DFT results

We ran transition-state theory on ωB97M-V//r2SCAN+rVV10 on the reaction SiMe(NMe2)3 → SiC7H21N3(H)* (in which the surface's O-H bond parts, with what it took from the surface in brackets; SiMe(NMe2)3 = tris(dimethylamino)(methyl)silane) on a-SiO2 (4.1 OH/nm²) (in-plane cell area 1.45 nm², pressure of the gas 10 Pa) (remark: r2SCAN+rVV10 missed its lab check on sticking probabilities; one patch of a glass that a learned potential made; the reference surface relaxed to a lower form; the slab has a lower form) and found that its log10 of the rate constant of the reverse reaction in s⁻¹ at 250 °C is 9.4.
When the reaction MoF6 → MoF5* + F* on W(110), with half a layer of O in threefold hollows (2×1) (1.13 nm² cell, gas at 10 Pa) is calculated with transition-state theory on r2SCAN+rVV10 (remark: this method missed its lab check on sticking probabilities; other bonds change too), the log10 of the rate constant of the reverse reaction in s⁻¹ at 250 °C is 9.9.
We ran transition-state theory on optB88-vdW//r2SCAN+rVV10 on the reaction C5H13O2Si* + H2O → C5H14O2Si + OH* at a full inhibitor layer of trimethoxy(propyl)silane (bound by Si(nPr)(OMe)3 → SiC5H13O2* + CH2O* + ½ H2; 2.0 per nm²) on pristine Mo(110) (in-plane cell area 1.54 nm², pressure of the gas 10 Pa) (remark: r2SCAN+rVV10 missed its lab check on layers' densities and losses; other bonds change too; the saddle may be that of another motion) and found that its log10 of the rate constant of the reverse reaction in s⁻¹ at 250 °C is 7.2.
When the reaction TiCl4 → TiCl4* (between the inhibitors) at a full inhibitor layer of bis(dimethylamino)dimethylsilane (bound by SiMe2(NMe2)2 → SiC6H17N2* + ½ H2; 1.9 per nm²) on bare Ru(0001) (1.57 nm² cell, gas at 10 Pa) is calculated with transition-state theory on optB88-vdW//r2SCAN+rVV10 (remark: not checked against measurements; from a constrained structure, not a true saddle; other bonds change too; the inhibitors move aside, over an unknown barrier; the top may be a constrained point on the way into the layer; with estimated vibrations), the log10 of the rate constant of the reverse reaction in s⁻¹ at 250 °C is -0.4.